We ran MACE-MPA-0 (machine-learned potential) on GaMn2Ge in I4mm and found that its volume is 13.7 Å³ per atom.

When SnWTaHf in Pm is calculated with PET-OMat-S (machine-learned potential), the volume is 19.6 Å³ per atom.